First-principles data

Bi₄Ge₃O₁₂(110) contacted by Au(110), lattice match 3 | r2SCAN+rVV10 with HSE06 band edges (remark: this method failed a lab check: a barrier's change between two metals on one substrate) | n-type Schottky barrier 2.56 eV | p-type Schottky barrier 2.02 eV
RbYS₂(0001) contacted by Pt(111), lattice match 2 | r2SCAN+rVV10 with HSE06 band edges (remark: this method failed a lab check: a barrier's change between two metals on one substrate) | n-type Schottky barrier 2.90 eV | p-type Schottky barrier 0.324 eV
La₂O₂Te(103) contacted by Nb(110) | r2SCAN+rVV10 with HSE06 band edges (remark: this method failed a lab check: a barrier's change between two metals on one substrate) | n-type Schottky barrier 0.820 eV | p-type Schottky barrier 1.80 eV
Pm-3m NiAl(110) on P31c Si3N4(10-10) | r2SCAN+rVV10 with HSE06 band edges (remark: this method failed a lab check: a barrier's change between two metals on one substrate) | n-type Schottky barrier 3.44 eV | p-type Schottky barrier 2.70 eV
BiNbO₄(010) contacted by Ag(111) | r2SCAN+rVV10 with HSE06 band edges (remark: this method failed a lab check: a barrier's change between two metals on one substrate) | n-type Schottky barrier 1.73 eV | p-type Schottky barrier 2.41 eV
InNbO₄(010) contacted by Ag(111) | r2SCAN+rVV10 with HSE06 band edges (remark: this method failed a lab check: a barrier's change between two metals on one substrate) | n-type Schottky barrier 1.61 eV | p-type Schottky barrier 3.26 eV
ilmenite-type CaSnO₃(01-12) contacted by WTe₂(001) | r2SCAN+rVV10 with HSE06 band edges (remark: this method failed a lab check: a barrier's change between two metals on one substrate) | n-type Schottky barrier 2.47 eV | p-type Schottky barrier 2.33 eV
Al₀.₉Zn₀.₁O₁.₄₅/GaN | r2SCAN with hybrid band edges (remark: a learned potential made the glass; this method failed a lab check: barrier for electrons) | electron tunneling barrier 2.26 eV
Ca₂SnO₄(010) contacted by WTe₂(001) | r2SCAN+rVV10 with HSE06 band edges (remark: this method failed a lab check: a barrier's change between two metals on one substrate) | n-type Schottky barrier 1.95 eV | p-type Schottky barrier 2.53 eV
MgO(100) contacted by LaTe(100) | r2SCAN+rVV10 with HSE06 band edges (remark: this method failed a lab check: a barrier's change between two metals on one substrate) | n-type Schottky barrier 2.41 eV | p-type Schottky barrier 4.28 eV
Ni(100) contact to 1L WSSe (S side down) | r2SCAN+rVV10 with HSE06 band edges (remark: this method failed a lab check: a barrier's change between two contacts, against spectra) | n-type Schottky barrier 0.701 eV | p-type Schottky barrier 1.23 eV
SiGe(110)/NiSi₂ interface | r2SCAN with HSE06 band edges | n-type Schottky barrier 0.629 eV | p-type Schottky barrier 0.406 eV